Compound; Symmetry; System; Theory; Result
ScMnGe (scandium manganese germanide); P4/nmm; Re_Mn center, substituted fraction x = 1/8; PBEsol; "density of states within about 0.4 eV of the Fermi level 0.790 states/eV per atom; spin polarisation near the Fermi level -7.70 %; net spin moment of the cell 14.66 μB; largest spin moment on one atom 2.214 μB"
Mg-Hf-Zr compound MgHf2Zr; P4mm; Ca_Mg center, substituted fraction x = 1/9; HSE12; density of states within about 0.4 eV of the Fermi level 0.679 states/eV per atom